Calculated properties

| Formula | System | Method | Remark | Gallium-71 quadrupolar coupling C_Q [MHz] |
|---|---|---|---|---|
| amorphous InGaZnO$_4$ generated with a cooling rate of 270 K/ps | Ga atom (bonded to 4 O; 3.52 Å from the defect) at an O vacancy holding one H (charge +1; as H on metal; the missing O was bonded to 1 In and 2 Ga; nearest metals Ga at 1.8 Å, Ga at 2.0 Å, In at 2.5 Å, In at 3.2 Å and Zn at 3.2 Å) | HSE06 on r2SCAN geometries | such values missed their lab check; a learned potential made the glass; includes a lasting rearrangement of the glass; the sign means little, as η is near 1 | 6.5 |